Calculated properties

According to DFT-HSE06, InAlGa2As3Sb (space group #8) has a computed band gap of 0.98 eV.